Ag2TiSnS4 in Pmn21 by DFT (r2SCAN) → ΔE(VB1–VB2) 0.00 eV
monoclinic KCaTaS$_4$ in P2$_1$/m, #11 by r2SCAN+rVV10 → ΔE(VB1–VB2) 0.03 eV
cubic La$_7$ScAl$_8$O$_{24}$ in Pm$\bar{3}$m, #221 by DFT (r2SCAN) → ΔE(VB1–VB2) 0.00 eV
triclinic Rb$_2$NaNbS$_4$ in P$\bar{1}$, #2 by r2SCAN+rVV10 → ΔE(VB1–VB2) 0.18 eV
orthorhombic C$_{12}$H$_{12}$N$_2$O$_2$S$_2$Zn in Fdd2, #43 by r2SCAN+rVV10 → ΔE(VB1–VB2) 0.00 eV
tetragonal ordered Cd$_{0.5}$Zn$_{0.5}$Te in I$\bar{4}$2d, #122 by r2SCAN+rVV10 → ΔE(VB1–VB2) 0.00 eV
orthorhombic Bi$_2$HfS$_5$ in Cmcm, #63 by r2SCAN+rVV10 → ΔE(VB1–VB2) 0.36 eV
tetragonal LaGaO$_3$ in I4/mcm, #140 by DFT (r2SCAN) → ΔE(VB1–VB2) 0.32 eV
Ca2P2Se6 in R-3 by r2SCAN+rVV10 → ΔE(VB1–VB2) 0.02 eV
monoclinic SrAl$_2$SiS$_6$ in C2/c, #15 by r2SCAN+rVV10 → ΔE(VB1–VB2) 0.48 eV
monoclinic C$_{11}$H$_{13}$BrO$_3$ in C2, #5 by r2SCAN+rVV10 → ΔE(VB1–VB2) 0.00 eV
tetragonal Ca$_3$Al$_2$O$_6$ in I4/mmm, #139 by DFT (r2SCAN) → ΔE(VB1–VB2) 0.16 eV
monoclinic CsNaLaCl$_5$ in C2/c, #15 by r2SCAN+rVV10 → ΔE(VB1–VB2) 0.00 eV
orthorhombic SrZnOTe in Cmc2$_1$, #36 by DFT (r2SCAN) → ΔE(VB1–VB2) 0.20 eV
beta-Na$_2$S$_2$ in P6$_3$/mmc, #194 by DFT (r2SCAN) → ΔE(VB1–VB2) 0.00 eV
triclinic C$_{11}$H$_9$CdN$_7$O$_4$ in P$\bar{1}$, #2 by r2SCAN+rVV10 → ΔE(VB1–VB2) 0.00 eV